Computed values

Q: What does r2SCAN give for the (01-1) facet of triclinic Ti2BaNa4Si10B2O30 (#2)?
A: The surface energy per unit area is 1.04 J/m^2.

Q: What does r2SCAN give for the (100) facet of cubic ordered Mg0.75Zn0.25O (#221)?
A: The surface energy per unit area is 1.02 J/m^2.

Q: What does r2SCAN+rVV10 give for InTi2N MAX phase?
A: The crystal density is 6.58 g/cm³, the energy relative to the most stable decomposition products is -54 meV per atom, the cohesive energy per atom is 5.58 eV atom⁻¹ and the Fermi-level density of states is 0.53 per eV per atom.
Experiment gives InTi2N (P63/mmc) a density of 6.54 g/cm³ (hexagonal, X-ray density).

Q: What does RPBE give for the (11-1) facet of monoclinic CuSn2Sb3 (copper tin antimonide) (#9) (remark: on the Sb side of (11−1), C next to Cu, O to Sb and Sn)?
A: The DFT-RPBE energy of side-by-side CO2 dissociation products is 1.21 eV.

Q: What does r2SCAN+rVV10 give for orthorhombic intermetallic HfPt2 (#63)?
A: The ΔEf is -1.11 eV atom⁻¹.

Task: estimate the LDA result for the (01-12) surface of PbInO2 (R-3m).
Answer: surface energy per unit area 0.77 J/m^2

Task: estimate the r2SCAN+rVV10 result for rhombohedral Al15NiSb12As4 (#160).
Answer: G-modulus 26 GPa and Young's modulus 69 GPa

Q: What does r2SCAN give for cubic Ga8BiAs7 (gallium bismuth arsenide) (#216)?
A: The ΔEf is -0.36 eV atom⁻¹.

Task: estimate the r2SCAN+rVV10 result for the (311) facet of monoclinic Ti4C3 (titanium carbide) (#12).
Answer: surface energy per unit area 2.64 J/m^2

Q: What does B3LYP give for monoclinic Lu7Bi8AlO32 (lutetium bismuth aluminum oxide) (#5)?
A: The net magnetization is 0.00 μB per atom.

Q: What does the study of a defect (r2SCAN+rVV10, against HSE06's band edges) give for interstitial aluminum (Al_{i}) in tetragonal CdZnSn2Sb4 (cadmium zinc tin antimonide) (#82)?
A: The E_f(defect) at EF = (EV + EC)/2 for the most favorable chemical potentials is 2.11 eV and the formation energy of the interstitial with the Fermi level at midgap, referenced to the pure element is 1.69 eV.

Task: estimate the optB86b-vdW result for monoclinic GeAs.
Answer: interlayer slip barrier per unit area 4.82 meV/Å² and energy barrier for interlayer sliding at the more resistant gap if two exist 4.82 meV/Å²